Within TASK, ordered NaI<sub>1.5</sub>Br<sub>0.5</sub> (space group C2/m, no. 12) (remark: doubtful) is found to have a conduction-band effective mass of 0.75 mₑ.
Within DFT-PBEsol, InSbF6 (space group C2/m) (remark: doubtful) is found to have a conduction-band effective mass of 0.54 mₑ.
Within TASK, CH<sub>4</sub>N<sub>2</sub>Te (space group Pnma, no. 62) (remark: doubtful) is found to have a conduction-band effective mass of 1.55 mₑ.
Within r2SCAN+rVV10, BP (space group P63/mmc) (-0.75% biaxial strain in the (0001) plane) is found to have a conduction-band effective mass of 0.42 mₑ. As measured, unstrained BP (zincblende, F-43m) has an electron mass of 0.67 m_e (300 K).
Within DFT (r2SCAN), YScOS<sub>2</sub> (space group P4/nmm, no. 129) (remark: doubtful: the gap is so narrow that the bands may be inverted) is found to have a conduction-band effective mass of 0.45 mₑ.
Within DFT-PBEsol, Ca2LaScCu2Se6 (space group Pm) (remark: doubtful) is found to have a conduction-band effective mass of 0.49 mₑ.
SrCuSeF (space group P4/nmm, no. 129) was studied in DFT (LDA), where its conduction-band effective mass equals 0.24 mₑ.
C<sub>6</sub>H<sub>4</sub>BrNO (space group P2<sub>1</sub>, no. 4) was studied in r2SCAN+D3(BJ) (remark: doubtful), where its conduction-band effective mass equals 3.87 mₑ.
Within DFT (LDA), BaHfSb<sub>2</sub>O<sub>8</sub> (space group C2/m, no. 12) (on the lattice of BaHfAs2O8) is found to have a conduction-band effective mass of 0.46 mₑ.
Within vdW-DF2, OCl<sub>2</sub> (space group I4<sub>1</sub>/amd, no. 141) (at 2 GPa) is found to have a conduction-band effective mass of 0.38 mₑ.
C<sub>6</sub>H<sub>18</sub>SSi<sub>2</sub> (space group C2/c, no. 15) (at 4 GPa) was studied in HSE06+D3, where its conduction-band effective mass equals 0.87 mₑ.
Within MS-PBEl, GeHfO<sub>3</sub> (space group Pm-3m, no. 221) (at 9 GPa) is found to have a conduction-band effective mass of 0.27 mₑ.
Within DFT-PBEsol, the strontium aluminum niobium oxide Sr<sub>2</sub>AlNbO<sub>6</sub> (space group P4/mmm, no. 123) (remark: doubtful) is found to have a conduction-band effective mass of 0.40 mₑ.
Within HSE06+D3(BJ), C<sub>9</sub>H<sub>5</sub>N (space group P-1, no. 2) (+3% biaxial strain in the (010) plane) (remark: doubtful: the cell may not be fully relaxed) is found to have a conduction-band effective mass of 1.94 mₑ.
Within hybrid DFT (HSE06), K<sub>2</sub>ZrPoO<sub>6</sub> (space group Fm-3m, no. 225) is found to have a conduction-band effective mass of 0.34 mₑ.
Within DFT (r2SCAN), monoclinic AlNbO<sub>4</sub> (+0.8% uniaxial strain along [010]) (remark: doubtful) is found to have a conduction-band effective mass of 1.34 mₑ.
wurtzite-derived Mg<sub>2</sub>PN<sub>3</sub> (+1.2% biaxial strain in the (100) plane) was studied in DFT (r2SCAN), where its conduction-band effective mass equals 0.39 mₑ.
Within DFT (r2SCAN), H3Se2 (space group P1) (at 2 GPa) is found to have a conduction-band effective mass of 0.39 mₑ.
Zn4SeSTe2 (space group I-4, tetragonal) was studied in DFT-PBEsol, where its conduction-band effective mass equals 0.10 mₑ.
Within DFT (r2SCAN), the barium aluminum gallium oxide BaAl<sub>2</sub>Ga<sub>2</sub>O<sub>7</sub> (space group P6<sub>3</sub>/m, no. 176) is found to have a conduction-band effective mass of 0.38 mₑ.
Within SCAN+rVV10, the aluminum nitride AlN (space group F-43m, no. 216) (at 6 GPa) is found to have a conduction-band effective mass of 0.37 mₑ.
Cs2NaLaF6 (space group I4/m, #87) was studied in DFT-PBEsol, where its conduction-band effective mass equals 0.46 mₑ.
K<sub>4</sub>CdAsP (space group R3m, no. 160) (on the lattice of K4ZnAsP) was studied in DFT-PBEsol, where its conduction-band effective mass equals 0.26 mₑ.
Within PBEsol+D3, ZnSiO<sub>3</sub> (space group R32, no. 155) (-1.5% biaxial strain in the (0001) plane, other dimensions held) is found to have a conduction-band effective mass of 0.33 mₑ.